DFT results

- CeZnIn in P63/mmc, +2.25% biaxial strain in the (11-20) plane: DFT-r2SCAN (remark: doubtful: it relaxed to a cell whose proportions differ from the given one's by over 8%) total magnetic moment per atom 0.40 μB per atom
- vanadium(IV) oxide (VO2) in Cmcm, (001) in-plane biaxial strain of +2.25%: DFT-PBEsol total magnetic moment per atom 0.33 μB per atom
- Fe2PdB2 in P4/mbm: DFT-r2SCAN total magnetic moment per atom 1.01 μB per atom
- Mn6GaGe in P4/mmm, (100) in-plane biaxial strain of -1%: HSEsol total magnetic moment per atom 0.99 μB per atom
- Ba2Ni3Sb2O2 in I4/mmm: PBEsol+SOC (remark: doubtful) total magnetic moment per atom 0.07 μB per atom
- Cr2TiTe2Se2 in Cm, -1.5% uniaxial deformation along [100], cell otherwise fixed: DFT-r2SCAN total magnetic moment per atom 1.12 μB per atom
- Fe3Co3PdNi5 in Pmm2, at p = 12 GPa: DFT-r2SCAN total magnetic moment per atom 1.46 μB per atom
- RbCuMnTe2 in I-4m2: DFT (LDA) total magnetic moment per atom 1.00 μB per atom
- TiMoCo3Pt3 in P-4m2, (001) in-plane biaxial strain of -2.25%: DFT-r2SCAN total magnetic moment per atom 0.47 μB per atom
- ErNiO2 in R-3m: DFT-HSE06 (remark: not the ground state) total magnetic moment per atom 0.50 μB per atom
- USn in P4/mmm: DFT-PBEsol total magnetic moment per atom 1.09 μB per atom
- Cr3FeS4 in I-42m, with the lattice vectors of Cu3FeS4: DFT-PBEsol (remark: doubtful) total magnetic moment per atom 0.91 μB per atom